First-principles data

harmonic transition-state theory on RPBE//rev-vdW-DF2 predicts that the fragmentation of surface-bound MoO(HCl)NCl₃ into surface-bound MoONCl₃ and HCl on the (001) face of beta-Mo₂N terminated by molybdenum and nitrogen (remark: only an estimate, as no saddle converged) has a log₁₀ of the forward rate constant k_f (s⁻¹) at 200 °C of 13.0, a log₁₀ of the forward rate constant k_f (s⁻¹) at 300 °C of 13.1 and a log₁₀ of the forward rate constant k_f (s⁻¹) at 400 °C of 13.0.
r2SCAN+rVV10//rev-vdW-DF2 predicts that the dissociation of cyclo[CH₂CH₂CH₂CHCH]* into cyclo[CH₂CH₂CHCHCH]* and H* on Sc/Si-terminated ScSi(010) (c < a < b setting) (remark: not checked against measurements; the program warned about an electronic state) has a reaction energy with each species adsorbed separately of -0.24 eV.
RPBE//r2SCAN+rVV10 predicts that an inhibitor layer of octylphosphonic acid (bound by OctPO3H2 → PC8H18O3* + ½ H2) on bare W(110) (1.48 nm² cell) (remark: r2SCAN+rVV10 missed its lab check on layers' densities and losses) has an incremental reaction energy per molecule from 0 to 0.7 molecules per nm² of -0.76 eV, an incremental reaction energy per molecule from 0.7 to 1.3 molecules per nm² of -0.56 eV, an incremental reaction energy per molecule from 1.3 to 2 molecules per nm² of -0.75 eV, an incremental reaction energy per molecule from 2 to 2.7 molecules per nm² of -0.82 eV, an incremental reaction energy per molecule from 2.7 to 3.4 molecules per nm² of -2.20 eV and an incremental reaction energy per molecule from 3.4 to 4 molecules per nm² of -0.80 eV.
transition-state theory on RPBE//r2SCAN+rVV10 predicts that the reaction BH3(g) → BH2* + H* (dissociative adsorption) at the two atoms of one dimer (bare Ge and bare Ge) on clean Ge(001)-2x1 with its in-plane lattice constant changed by −1.5% (lateral cell area of 2.48 nm²) (remark: r2SCAN+rVV10 missed its lab check on barriers) has a log10(k/s⁻¹) from the adsorbed state at 300 °C of 11.5, a log10(k/s⁻¹) from the adsorbed state at 400 °C of 11.7 and a log10(k/s⁻¹) from the adsorbed state at 500 °C of 11.9.